Calculations on MgPb$_{2}$SeTe$_{2}$ (P$\bar{3}$m1) with PBE yield an average volume per atom of 31 Å^3/atom.